DD-PBE0 on HSE06 geometries predicts that B_Mg-Ti_Mg in Mg1 O1 (charge -1, spin 1, about Cs symmetry, nucleus: O with 5 Mg at 1.96 to 2.06 Å, 4.79 Å from the atom with the most spin) has an isotropic hyperfine interaction with the oxygen-17 nucleus of -25.0 MHz, a ¹⁷O dipolar hyperfine coupling T (A∥ = a_iso + 2T) of -3.45 MHz, an oxygen-17 quadrupole coupling constant (QCC) of 1.44 MHz and a net unpaired spin inside the atomic Voronoi polyhedron of 0.049 electrons.